DFT-r2SCAN run on Sc2S3 [Fddd, #70] finished: degree of elongation of the equilibrium particle shape = 1.06, Wulff shape flatness = 1.12, percentage area of the main crystallographic form in the equilibrium habit = 51 %, Wulff-averaged surface energy = 0.566 J/m2, formation energy of a 5 nm nanoparticle = -2.089 eV/atom, Wulff shape sphericity Ψ = 0.83
r²SCAN+U run on Cu2Mn(AsO4)2 [P-1, #2] finished: maximum on-site magnetic moment = 4.20 Bohr magnetons, volume magnetization μ_0M = 0.00 T, energy gain of the FM state over the most stable alternative spin configuration = -37 meV per magnetic atom
DFT-r2SCAN run on La3CuGeSe7 [P63, #173] finished: ρ_calc = 5.88 g cm⁻³, E_compound − E_competing phases = -47 meV atom⁻¹, cohesive energy (E_coh) = 4.75 eV/atom
HSE06, as a correction to r²SCAN+rVV10 run on Mg3TeO6 [R-3], (11-20) surface (remark: about 0.6 eV more on a face of like energy) finished: IP (HSE06) = 6.89 eV, E_vac − E_C (HSE06) = 1.66 eV
the study of doping limits (r²SCAN, against HSE06's band edges) run on pyrochlore Y2Ti2O7 [Fd-3m, #227] finished: p-type doping limit relative to the valence band maximum = 1.56 eV, upper limit of the Fermi level under n-type doping, measured down from the CBM = 0.43 eV
r²SCAN+U run on Rb7KNa4Ce4F24 [P1, #1] finished: ρ_calc = 3.96 g cm⁻³, E_compound − E_competing phases = 38 meV atom⁻¹
DFT-r2SCAN run on SrCaMgWO6 [Pc, #7] finished: shear modulus = 83 GPa, elastic modulus = 208 GPa
DFT-r2SCAN run on (131)-oriented YGe3 surface [Cmcm, #63] finished: workfunction = 3.90 eV